DFT results

At the r²SCAN shifted to the HSE06 gap level, NaPaNp$_2$O$_8$ (space group C2, monoclinic) shows a refractive index at long wavelengths of 2.20, an electronic permittivity of 4.82, a refractive index at 589 nm of 2.26, a birefringence at long wavelengths of 0.338, a birefringence at 589 nm of 0.362 and a Abbe number of 24.

At the r²SCAN level, Mg$_2$Ag$_3$Zn$_2$ (space group C2/m, monoclinic) shows a shear modulus of 25.9 GPa, a Young's modulus of 70.0 GPa, a Poisson ratio of 0.35, a density of 7.14 g/cm³, a hydrostatic bulk modulus of 79.8 GPa and a universal anisotropy index of 7.4.